formula  case  method  remark  harmonic vibrational wavenumber ν̃ [1/cm]
clean 2×1-reconstructed Si(001) surface  band of the twist of SiH2 bonded to C and Si (one mode per cell) at the reacting site after the step Si2H6(g) → Si2H5* + H* (at the two atoms of one dimer (bare Si and bare C)), 2.4 nm² cell  r2SCAN+rVV10  the product may have lower forms  772